rev-vdW-DF2//r2SCAN+rVV10 gives F/Al(100) with 18.9 F atoms nm⁻² adsorbed on the originally clean surface (1.27 nm² cell) (remark: a rebuilt layer, which a real surface needn't reach; r2SCAN+rVV10 missed its lab check on level shifts) an electron work function of 4.88 eV and a work function change relative to the unmodified surface of 0.44 eV.

HSE06 ΔSCF gives a Si atom (bonded to 4 O at 1.57 to 1.69 Å; 2.1 Å from the defect's centre; 0.1 Å into the amorphous SiO2 from the interface) at an O vacancy (charge +2; 2.1 Å into the amorphous SiO2 from the interface) in a stack of orthorhombic Hf0.5Zr0.5O2(100) slab supported on non-crystalline SiO2 (remark: atoms' shifts narrowly missed their lab check; one small model of the interface; the alloy is an ordered stand-in; includes a wider rearrangement of the stack; the frozen core made Si's shifts 12% too large in test molecules) a Si 2p chemical shift relative to the same atom in the absence of the defect of -0.13 eV.

HSE06 predicts that As on Si's site next to F on O's site in α-quartz SiO2 (space group P3221) (charge +1, spin 1/2, about C1 symmetry, nucleus: O with 2 Si at 1.64 Å, 2.59 Å from the atom with the most spin) (remark: this charge is never the stable one) has a smallest-magnitude principal value of the ¹⁷O hyperfine tensor of -63.5 MHz, a ¹⁷O principal hyperfine coupling constant (middle by magnitude) of -63.7 MHz, a ¹⁷O HFC principal value A_ii (greatest in magnitude) of -117 MHz and a core spin-polarisation contribution to A_iso(¹⁷O) of 13.5 MHz.

r2SCAN+rVV10 predicts that a slab model of the monoclinic ZrO2 (110) surface (P21/c, free-standing, 8 cation layers) (with 5 H2O taken up on each face per 39 Å² cell) (remark: not checked against measurements; some molecules are loosely bound and turn easily; sensitive to the arrangement of H) has a magnitude of the vacuum-level offset between the two faces of 0.00 eV and an IP − IP_bare (each from the bulk valence band edge and averaged over both faces) of 0.68 eV.